Calculations on the neutral V$_\text{Ag}$ defect in chalcopyrite silver gallium sulfide (32-atom supercell, referenced to the pure elements) with DFT-LDA (remark: doubtful: it includes the strain energy of another functional's geometry) yield an E$_{form}$ of 1.27 eV.
With rev-vdW-DF2, we obtain for the neutral V$_\text{W}$ defect (next to 6 S) in trigonal ordered WS$_{1.5}$Te$_{0.5}$ in P3m1 (24-atom supercell, referenced to the pure elements) an E$_{form}$ of 5.91 eV.
Calculations on the neutral V$_\text{N}$ defect (site 2 of 4) in trigonal ordered In$_{0.25}$Ga$_{0.75}$N in P3m1 (32-atom supercell, referenced to the pure elements) with GGA-PBEsol yield an E$_{form}$ of 3.45 eV.
With GGA-PBEsol, we obtain for a neutral Li interstitial in BaGa4Se7 in Pc (24-atom cell, from the pure elements) (remark: doubtful) an E$_{form}$ of -0.69 eV.
Calculations on the neutral H$_\text{i}$ defect in monoclinic AlBNAs in Cm (-1.5% biaxial strain in the (10-10) plane of the ordered structure, 36-atom supercell, referenced to the pure elements) with r²SCAN (remark: doubtful: it includes the strain energy of another functional's geometry) yield an E$_{form}$ of 0.99 eV.
Calculations on the neutral V$_\text{N}$ defect in hexagonal ordered W$_{0.5}$Mo$_{0.5}$N in P6$_{3}$/mmc (32-atom supercell, referenced to the pure elements) with GGA-PBEsol yield an E$_{form}$ of 1.37 eV.
With GGA-PBEsol, we obtain for the neutral Zr$_\text{Co}$ defect in tetragonal Co$_{2}$ZrSi$_{2}$ in I4/mmm (25-atom supercell, referenced to the pure elements) an E$_{form}$ of 2.94 eV.
With GGA-PBEsol, we obtain for the neutral V$_\text{Ba}$ defect in cubic perovskite BaMoO$_{3}$ in Pm-3m (35-atom supercell, referenced to the pure elements) an E$_{form}$ of 3.45 eV.
Calculations on the neutral V$_\text{Sn}$ defect (site 1 of 3) in monoclinic ordered Sn$_{0.25}$Si$_{0.25}$Ge$_{0.5}$ in Pm (24-atom supercell, referenced to the pure elements) with GGA-PBE yield an E$_{form}$ of 1.99 eV.
Calculations on the neutral V$_\text{N}$ defect (next to 3 Nb and 3 Ta) in monoclinic HfTa$_{2}$Nb$_{3}$N$_{6}$ in Pm (24-atom supercell, referenced to the pure elements) with r²SCAN (remark: doubtful: it includes the strain energy of another functional's geometry) yield an E$_{form}$ of 2.86 eV.
With SevenNet-l3i5 (machine-learned potential), we obtain for the neutral Ta$_\text{Sc}$ defect in orthorhombic scandium tantalate (ScTaO$_{4}$) in Cmmm (24-atom supercell, referenced to the pure elements) an E$_{form}$ of 3.54 eV.
Calculations on the neutral V$_\text{Cl}$ defect in rocksalt cesium chloride in Fm-3m (32-atom host supercell, Cs-rich regime) with PET-OMat-S (machine-learned potential) yield an E$_{form}$ of -0.05 eV.
Calculations on the neutral V$_\text{Ti}$ defect (site 1 of 3) in orthorhombic TaTi$_{3}$Si$_{4}$ in Pmmm (32-atom supercell, referenced to the pure elements) with MACE-MPA-0 (machine-learned potential) yield an E$_{form}$ of 1.72 eV.
Calculations on the neutral V$_\text{Cl}$ defect in tetragonal potassium tetrachloropalladate(II) (K$_{2}$PdCl$_{4}$) in P4/mmm (28-atom supercell, referenced to the pure elements) with r²SCAN yield an E$_{form}$ of 2.56 eV.
Calculations on the neutral V$_\text{Cd}$ defect (next to 3 Se and 1 Te) in rhombohedral ordered CdSe$_{0.5}$Te$_{0.5}$ in R3m (28-atom supercell, referenced to the pure elements) with GGA-PBEsol yield an E$_{form}$ of 2.69 eV.
With PBE+D3(BJ), we obtain for a neutral Zr vacancy in ZrSe3 in P21/m (32-atom cell, Zr-rich) an E$_{form}$ of 6.66 eV.
With LAK, we obtain for the neutral Zr$_\text{i}$ defect in tetragonal ZrGeSb in P4/nmm (24-atom supercell, referenced to the pure elements) (remark: doubtful: it includes the strain energy of another functional's geometry) an E$_{form}$ of 3.40 eV.
Calculations on the neutral Ge$_\text{Mg}$ defect (site 2 of 2) in rhombohedral Mg$_{2}$TiGeO$_{6}$ in R3 (40-atom supercell, referenced to the pure elements) with AM05 (remark: doubtful: it includes the strain energy of another functional's geometry) yield an E$_{form}$ of 4.71 eV.
With GGA-PBE, we obtain for a neutral Al vacancy (site 2 of 3) in Al2O3 in R-3 (40-atom cell, Al-rich) an E$_{form}$ of 12.22 eV.
With r²SCAN+rVV10, we obtain for the neutral Ge$_\text{i}$ defect in α-germanium selenide in Pnma (32-atom host supercell, Se-rich regime) an E$_{form}$ of 2.55 eV.
With GGA-PBEsol, we obtain for a neutral Mg vacancy in magnesite (MgCO3) in R-3c (40-atom cell, from the pure elements) an E$_{form}$ of 9.18 eV.
With PBE+D3(BJ), we obtain for the neutral V$_\text{S}$ defect (site 7 of 7) in monoclinic ordered SnS$_{1.75}$Se$_{0.25}$ in Pm (24-atom supercell, referenced to the pure elements) an E$_{form}$ of 1.66 eV.
Calculations on the neutral V$_\text{Ga}$ defect (site 2 of 5) in trigonal InGa$_{5}$P$_{2}$As$_{4}$ in P3m1 (36-atom supercell, referenced to the pure elements) with GGA-PBEsol (remark: doubtful) yield an E$_{form}$ of 3.17 eV.
Calculations on the neutral V$_\text{Zr}$ defect in orthorhombic ordered Hf$_{0.5}$Zr$_{0.5}$C in Pmmn (32-atom supercell, referenced to the pure elements) with PET-MAD-S 1.6 (machine-learned potential) yield an E$_{form}$ of 9.00 eV.
Calculations on a neutral Si vacancy (site 9 of 11) in GeSi11 in Cm (36-atom cell, Ge-rich) with DFT-LDA (remark: doubtful: it includes the strain energy of another functional's geometry) yield an E$_{form}$ of 3.16 eV.
With DFT-LDA, we obtain for the neutral Ga$_\text{Al}$ defect (site 3 of 4) in trigonal GaAl$_{2}$As$_{3}$ in P3m1 (36-atom supercell, referenced to the pure elements) (remark: doubtful: it includes the strain energy of another functional's geometry) an E$_{form}$ of 0.38 eV.
With GGA-PBEsol, we obtain for the neutral V$_\text{Li}$ defect in hexagonal LiAg$_{3}$ in P6$_{3}$/mmc (24-atom host supercell, Ag-rich regime) an E$_{form}$ of 0.98 eV.
Calculations on the neutral V$_\text{Si}$ defect in rhombohedral zinc metasilicate (ZnSiO$_{3}$) in R32 (40-atom supercell, referenced to the pure elements) with GGA-PBEsol yield an E$_{form}$ of 11.29 eV.
Calculations on the neutral V$_\text{S}$ defect (next to 3 Mo) in hexagonal TiMoS$_{4}$ in P-6m2 (24-atom supercell, referenced to the pure elements) with PET-MAD-S 1.6 (machine-learned potential) (remark: doubtful: it includes the strain energy of another functional's geometry) yield an E$_{form}$ of 3.06 eV.
With GGA-PBEsol, we obtain for the neutral V$_\text{W}$ defect in a sheet of tungsten disulfide (WS$_{2}$) (biaxially strained in plane by +1.2%, supercell of 36 atoms, tungsten-rich) an E$_{form}$ of 6.97 eV.
Calculations on the neutral V$_\text{Si}$ defect in hexagonal Zr$_{3}$W$_{2}$Si$_{3}$ in P6$_{3}$/mcm (32-atom supercell, referenced to the pure elements) with revPBE (remark: doubtful: it includes the strain energy of another functional's geometry) yield an E$_{form}$ of 2.77 eV.
Calculations on the neutral Ir$_\text{Sc}$ defect in cubic Laves phase ScIr$_{2}$ (24-atom host supercell, Ir-rich regime) with PET-OMat-S (machine-learned potential) yield an E$_{form}$ of 1.30 eV.